{"formula": "hydroxylated monoclinic ZrO2(-111), with 4.5 bridging OH per nm², after adsorbing 4.5 HF per nm²", "case": "1.33 nm² cell", "xc": "HSE06//r2SCAN+rVV10", "remark": "a rebuilt layer, which a real surface needn't reach", "highest occupied level of the slab (relative to vacuum) [eV]": -7.98, "lowest unoccupied level of the slab (relative to vacuum) [eV]": -2.45}
{"formula": "bare, siloxane-bridged (0001) surface of α-quartz SiO2", "case": "reaction MeOH → OMe* + H* (dissociative adsorption), 1.44 nm² supercell", "xc": "r2SCAN+rVV10", "remark": "one edge is a state of the slab's back", "highest occupied level of the slab (before the step, relative to vacuum) [eV]": -8.78, "lowest unoccupied level of the slab (before the step, relative to vacuum) [eV]": -2.26}
{"formula": "β-Si3N4(0001) with 6.0 NH2 and 6.0 NH per nm²", "case": "etch step (*N)2SnF2 + HF(g) → (*N)SnF3···*NH (HF adding across the Sn-N back bond; once the site has reacted with 1 HF; Sn in place of the reacting Si atom; the site also has a dative bond to *NH2), 1.50 nm² cell", "xc": "r2SCAN+rVV10", "highest occupied level of the slab (before the step, relative to vacuum) [eV]": -4.71, "lowest unoccupied level of the slab (before the step, relative to vacuum) [eV]": -1.01, "change in the cell's outward dipole (at the transition state, from the surface before the step) [e Å]": -0.28}
{"formula": "Cl-terminated Si(100)-(2×1) (one Cl per dimer atom)", "case": "etch step (*Si)2(*SiCl)Si• + SF6(g) → (*Si)2(*SiCl)SiF + SF5(g) (the dangling bond taking F from SF6), 1.18 nm² surface cell", "xc": "r2SCAN+rVV10", "remark": "its k-points omit Γ, so the gap may be too wide", "highest occupied level of the slab (before the step, relative to vacuum) [eV]": -6.07, "lowest unoccupied level of the slab (before the step, relative to vacuum) [eV]": -4.94, "highest occupied level of the slab (after the step, with any gaseous product gone, relative to vacuum) [eV]": -6.27}
{"formula": "F-modified α-Al2O3(0001) with 15.3 nm⁻² bridge-bonded F, after 2:1 F-for-O substitution of 4.4 O nm⁻²", "case": "1.37 nm² surface cell", "xc": "r2SCAN+rVV10", "remark": "a rebuilt layer, which a real surface needn't reach", "highest occupied level of the slab (relative to vacuum) [eV]": -9.58, "lowest unoccupied level of the slab (relative to vacuum) [eV]": -2.69}
{"formula": "Ge(100)-(2×1), with one Br on each dimer atom", "case": "etch step (*Ge)2(*GeBr)GeBr + HBr(g) → (*Ge)2GeBr2 + *GeHBr (HBr breaking the Ge-Ge dimer bond), 1.28 nm² cell", "xc": "r2SCAN+rVV10", "remark": "its k-points omit Γ, so the gap may be too wide", "highest occupied level of the slab (before the step, relative to vacuum) [eV]": -6.04, "lowest unoccupied level of the slab (before the step, relative to vacuum) [eV]": -4.78}
{"formula": "amorphous HfO2 with 6.7 OH per nm², after replacing 6.7 OH per nm² by Cl", "case": "1.20 nm² cell", "xc": "r2SCAN+rVV10", "remark": "a rebuilt layer, which a real surface needn't reach; one patch of a glass that a learned potential made", "highest occupied level of the slab (relative to vacuum) [eV]": -7.89, "lowest unoccupied level of the slab (relative to vacuum) [eV]": -3.67}
{"formula": "initially bare diamond(100), with symmetric dimers (2×1), after adsorbing 15.8 H per nm²", "case": "1.01 nm² cell", "xc": "HSE06//r2SCAN+rVV10", "remark": "r2SCAN+rVV10 missed its lab check on level shifts; r2SCAN+rVV10's magnetism here may be an artefact", "highest occupied level of the slab (relative to vacuum) [eV]": -4.87, "lowest unoccupied level of the slab (relative to vacuum) [eV]": -0.55}
{"formula": "fluorinated hexagonal wurtzite (P6_3mc) ZnO(10-10) with 11.9 F/nm²", "case": "1.34 nm² surface cell", "xc": "r2SCAN+rVV10", "remark": "the surface is metastable, as it has a lower form", "highest occupied level of the slab (relative to vacuum) [eV]": -7.93, "lowest unoccupied level of the slab (relative to vacuum) [eV]": -6.14}
{"formula": "H-terminated GaP(001)-(2×2)", "case": "reaction GaCH3(g) → GaCH3* (adsorption of a growth species), one H on each dimer, 1.18 nm² cell", "xc": "r2SCAN+rVV10", "remark": "its k-points omit Γ, so the gap may be too wide", "highest occupied level of the slab (before adsorption, relative to vacuum) [eV]": -5.05, "lowest unoccupied level of the slab (before adsorption, relative to vacuum) [eV]": -3.16, "highest occupied level of the slab (with the molecule adsorbed, relative to vacuum) [eV]": -4.85, "lowest unoccupied level of the slab (with the molecule adsorbed, relative to vacuum) [eV]": -3.20}
{"formula": "hydroxyl-terminated anatase TiO2(001) (4.7 μ1-OH nm⁻²) after HCl adsorption at 6.2 nm⁻²", "case": "1.28 nm² surface cell", "xc": "HSE06//r2SCAN+rVV10", "highest occupied level of the slab (relative to vacuum) [eV]": -8.28, "lowest unoccupied level of the slab (relative to vacuum) [eV]": -4.99}
{"formula": "monolayer MoS2", "case": "1.40 nm² surface cell", "xc": "r2SCAN+rVV10", "highest occupied level of the slab (relative to vacuum) [eV]": -6.16, "lowest unoccupied level of the slab (relative to vacuum) [eV]": -4.40}
{"formula": "Si0.5Ge0.5(100), with OH on each dimer's Si and H on its Ge, on alternate sides of the row", "case": "etch step (*Ge)(*GeH)(*Si)Si(OH) + H2O(g) → (*GeH)(*Si)Si(OH)2 + *GeH (H2O breaking the Si-Ge back bond), at the Si that starts bonded to O at 1.66, Si at 2.36, Ge at 2.39 and Ge at 2.47 Å, whose 2.39 Å bond breaks, 1.22 nm² cell", "xc": "r2SCAN+rVV10", "remark": "its k-points omit Γ, so the gap may be too wide; one random arrangement of the alloy", "highest occupied level of the slab (before the step, relative to vacuum) [eV]": -4.72, "lowest unoccupied level of the slab (before the step, relative to vacuum) [eV]": -3.24}
{"formula": "bare GaN (11-20) surface", "case": "reaction GeH4(g) → GeH3* + H* (dissociative adsorption; GeH3 goes to the Ga atom and H to the N atom) at two bonded surface atoms (bare Ga and bare N), 1.14 nm² supercell", "xc": "r2SCAN+rVV10", "remark": "its k-points omit Γ, so the gap may be too wide", "highest occupied level of the slab (before the step, relative to vacuum) [eV]": -6.20, "lowest unoccupied level of the slab (before the step, relative to vacuum) [eV]": -3.12}
{"formula": "amorphous MoO3 with 4.1 OH/nm² (model of the native oxide on Mo)", "case": "full inhibitor layer of acetic acid (bound by AcOH + OH* → C2H3O2* + H2O), 1.46 nm² slab cell, inhibitor loading 4.1 molecules/nm²", "xc": "r2SCAN+rVV10", "remark": "one patch of a glass that a learned potential made; the full layer is unfavourable at 200 °C and 100 Pa", "highest occupied level of the slab (relative to vacuum) [eV]": -6.74, "lowest unoccupied level of the slab (relative to vacuum) [eV]": -4.22}
{"formula": "initially bare bixbyite In2O3(111), after adsorbing 0.6 HCl per nm²", "case": "1.78 nm² cell", "xc": "HSE06//r2SCAN+rVV10", "highest occupied level of the slab (relative to vacuum) [eV]": -7.17, "lowest unoccupied level of the slab (relative to vacuum) [eV]": -4.76}
{"formula": "LiF(100) facet", "case": "1.18 nm² surface cell", "xc": "HSE06-D3(BJ)//r2SCAN+rVV10", "highest occupied level of the slab (relative to vacuum) [eV]": -9.27, "lowest unoccupied level of the slab (relative to vacuum) [eV]": -0.53}
{"formula": "wurtzite CoO(0001) with 5.7 bridging OH per nm² (a model of cobalt's native oxide)", "case": "inhibitor layer of (dimethylamino)trimethylsilane (bound by SiMe3(NMe2) + H* → SiC3H9* + C2H7N), 1.40 nm² cell, 0.7 molecules per nm²", "xc": "r2SCAN+rVV10", "remark": "this layer may not form", "highest occupied level of the slab (relative to vacuum) [eV]": -4.14, "lowest unoccupied level of the slab (relative to vacuum) [eV]": -3.21}